First-principles data

O<sub>6</sub>Ra<sub>2</sub>TiZr (R3m, No. 160) was studied in r2SCANh, where its calculated direct band gap equals 3.72 eV, its crystallographic density D<sub>x</sub> equals 8.06 g/cm^3 and its energy relative to competing phases equals 9 meV per atom. Within r2SCAN+rVV10, Be<sub>2</sub>CsKO<sub>8</sub>V<sub>2</sub> (P-3m1, No. 164) is found to have a total magnetic moment per atom of 0.00 μB per atom. AlW<sub>4</sub> (I4/m, No. 87) (spin-paired calculation) was studied in DFT-PBE, where its formation energy per atom equals 0.00 eV atom⁻¹. KO<sub>6</sub>OsW (Imma, No. 74) was studied in a study of an altermagnet's splitting in HSE06 (with r2SCAN+rVV10's k-mesh correction), where its HSE06-calculated average altermagnetic (AM) splitting of opposite-spin bands equals 0.034 eV. Cu<sub>2</sub>GdI<sub>5</sub> (I4/m, No. 87) was studied in DFT (r2SCAN), where its crystallographic density D<sub>x</sub> equals 5.43 g/cm^3, its energy relative to competing phases equals 66 meV per atom and its E<sub>coh</sub> per atom equals 3.11 eV atom⁻¹. Within DFT (r2SCAN), B<sub>7</sub>HfTa<sub>2</sub> (P2/m, No. 10) is found to have a volume of 9.6 Å^3/atom. Hf<sub>2</sub>N<sub>2</sub>NbW (P4mm, No. 99) was studied in DFT (r2SCAN), where its volume equals 13.7 Å^3/atom. BiCoF6 (P-1) was studied in r2SCAN+U, where its total magnetic moment per atom equals 0.00 μB per atom.